Simulation summary

We ran r2SCAN on a neutral missing Pt atom in Pt3Cu5 [R-3m] (in the copper-rich limit, using a cell of 32 atoms) and found that its ΔE_f is 1.53 eV.
We ran HSE06@PBE on α-Bi2SeO5 and found that its theoretical maximum bandgap in the neighbourhood of the Fermi energy is 4.030 eV and its theoretical energy of the lowest unoccupied state relative to the highest occupied state is 4.030 eV.